Computed values

perovskite BaTiO3 with 1 La for Ba and 1 Ga for Ti in 8 formula units, one quasi-random cell, stress-free, space group R3m, pseudocubic axes a ≤ b ≤ c, single domain at 0 K and fixed strain by GGA-PBEsol (remark: the same calculation in r2SCAN+rVV10 missed its lab check; the cell is polar, so this may be a frozen ferroelectric's response) → lowest principal static permittivity 53.2, middle principal static permittivity 98.2, highest principal static permittivity 98.2
perovskite cell of 8 SrZrO3 units with 1 of its zirconium atoms replaced by carbon, at zero stress, P1 phase, pseudocubic a ≤ b ≤ c, monodomain, 0 K, strain held fixed by r2SCAN+rVV10 with PBEsol's Born charges and ε∞ (remark: this method missed its lab check) → lowest principal static permittivity 24.9, middle principal static permittivity 25.3, highest principal static permittivity 30.9
Ruddlesden-Popper Sr5Ti4O13 with 2 La_Sr + 2 Al_Ti in a supercell of 2 formula units, lowest-energy arrangement found, stress-free relaxation, SG P-1, a ≤ b per the ideal Ruddlesden-Popper cell, single domain at 0 K with strain fixed by r2SCAN+rVV10 with PBEsol's Born charges and ε∞ (remark: this method missed its lab check; its symmetry isn't settled) → lowest principal static permittivity 28.6, middle principal static permittivity 65.0, highest principal static permittivity 65.1